DFT results

According to DFT-PBEsol, PbSi7C8 in P3m1 (P = 10 GPa) has a lowest optical-branch frequency at the BZ center (negative for an imaginary mode) of 56.39 cm⁻¹.

According to SevenNet-0 (machine-learned potential), AlB3N2As2 in P3m1 has a lowest optical-branch frequency at the BZ center (negative for an imaginary mode) of 81.49 cm⁻¹.